[r2SCAN+rVV10 with HSE06 band edges] Ag(111) contact to 1L SnS2 (remark: this method failed a lab check: a barrier's change between two contacts, against spectra): Schottky barrier to the conduction band = 0.138 eV, Schottky barrier to the valence band = 2.325 eV
[r2SCAN+rVV10 with HSE06 band edges] La(001) on C(001) (diamond type): Schottky barrier to the conduction band = 4.22 eV
[r2SCAN with HSE06 band edges] 6H-SiC(0001) covered by TiSb2 (remark: this method failed its lab check): Schottky barrier to the conduction band = 0.83 eV, Schottky barrier to the valence band = 2.08 eV
[r2SCAN with HSE06 band edges] diamond(001) covered by WB2 (remark: this method failed its lab check): Schottky barrier to the conduction band = 4.89 eV, Schottky barrier to the valence band = 0.40 eV
[r2SCAN+rVV10 with HSE06 band edges] orthorhombic FeAl3Si2(110) contact to tetragonal PbTiO3(100) (remark: this method failed a lab check: a barrier's change between two metals on one substrate): Schottky barrier to the conduction band = 0.31 eV, Schottky barrier to the valence band = 2.55 eV
[r2SCAN with HSE06 band edges] EuSi2 on 4H-SiC(000-1) (remark: this method failed its lab check): Schottky barrier to the conduction band = 2.05 eV, Schottky barrier to the valence band = 1.08 eV
[r2SCAN+rVV10 with HSE06 band edges] hexagonal Pd2Si(11-21) contact to rhombohedral Ba3As2O8(0001) (remark: this method failed a lab check: a barrier's change between two metals on one substrate): Schottky barrier to the conduction band = 2.10 eV, Schottky barrier to the valence band = 4.17 eV
[r2SCAN with hybrid band edges] amorphous Sr0.7Y0.3O1.15 on top of Ge (remark: a learned potential made the glass; this method failed its lab check): ΔEc (insulator minus the semiconductor) = 2.061 eV, ΔEv (barrier for holes from the semiconductor into the insulator) = 1.992 eV
[r2SCAN with HSE06 band edges] GaN(0001) covered by MoSi2 (remark: this method failed its lab check): Schottky barrier to the conduction band = 1.17 eV, Schottky barrier to the valence band = 1.98 eV
[r2SCAN with HSE06 band edges] GaAs(110) covered by TiCu2Al (remark: this method failed its lab check): Schottky barrier to the conduction band = 0.35 eV, Schottky barrier to the valence band = 0.87 eV
[r2SCAN with HSE06 band edges] 4H-SiC(0001) covered by VGe2 (remark: this method failed its lab check): Schottky barrier to the conduction band = 1.38 eV, Schottky barrier to the valence band = 1.75 eV
[r2SCAN+rVV10 with HSE06 band edges] P63/mmc ZrNi3(10-10) on I-42d AgInS2(110) (remark: this method failed a lab check: a barrier's change between two metals on one substrate): Schottky barrier to the conduction band = -0.10 eV, Schottky barrier to the valence band = 1.55 eV
[r2SCAN with HSE06 band edges] Si(111) covered by C49-TiSi2, with segregated B (remark: this method failed its lab check): Schottky barrier to the conduction band = 0.53 eV, Schottky barrier to the valence band = 0.59 eV
[r2SCAN with HSE06 band edges] Ge(001) covered by Na: Schottky barrier to the conduction band = 0.48 eV, Schottky barrier to the valence band = 0.18 eV
[r2SCAN+rVV10 with HSE06 band edges] hexagonal MnAs(10-10) contact to monoclinic SrNb2O6(010) (remark: this method failed a lab check: a barrier's change between two metals on one substrate): Schottky barrier to the conduction band = 0.85 eV, Schottky barrier to the valence band = 3.66 eV
[r2SCAN with HSE06 band edges] β-Ga2O3(100) covered by La3S4 (remark: this method failed its lab check): Schottky barrier to the conduction band = 0.00 eV, Schottky barrier to the valence band = 4.18 eV
[r2SCAN with HSE06 band edges] Si(001) covered by ScSi, with segregated Y (remark: this method failed its lab check): Schottky barrier to the conduction band = 0.27 eV, Schottky barrier to the valence band = 0.85 eV
[r2SCAN with HSE06 band edges] β-Ga2O3(100) covered by WRh3 (remark: this method failed its lab check): Schottky barrier to the conduction band = 0.29 eV, Schottky barrier to the valence band = 3.89 eV
[r2SCAN+rVV10 with HSE06 band edges] hexagonal Ti3Se4(10-10) contact to perovskite YScO3(110) (remark: this method failed a lab check: a barrier's change between two metals on one substrate): Schottky barrier to the conduction band = 2.22 eV, Schottky barrier to the valence band = 4.08 eV
[r2SCAN+rVV10 with HSE06 band edges] hexagonal AuSn(10-10) contact to rhombohedral AlF3(11-20) (remark: this method failed a lab check: a barrier's change between two metals on one substrate): Schottky barrier to the conduction band = 1.50 eV, Schottky barrier to the valence band = 9.25 eV
[r2SCAN+rVV10 with HSE06 band edges] orthorhombic VB(010) contact to tetragonal Rb2CaH4(001) (remark: this method failed a lab check: a barrier's change between two metals on one substrate): Schottky barrier to the conduction band = 0.63 eV, Schottky barrier to the valence band = 3.80 eV
[r2SCAN with HSE06 band edges] 6H-SiC(0001) covered by Pd5B2 (remark: this method failed its lab check): Schottky barrier to the conduction band = 1.14 eV, Schottky barrier to the valence band = 1.77 eV
[r2SCAN+rVV10 with HSE06 band edges] P-3m1 Ag2F(01-11) on F-43m BN(110) (remark: this method failed a lab check: a barrier's change between two metals on one substrate): Schottky barrier to the conduction band = 2.68 eV, Schottky barrier to the valence band = 3.11 eV
[r2SCAN+rVV10 with HSE06 band edges] monolayer WSSe (S side down) on RuO2(110) (remark: this method failed a lab check: a barrier's change between two contacts, against spectra): Schottky barrier to the conduction band = 1.384 eV, Schottky barrier to the valence band = 0.546 eV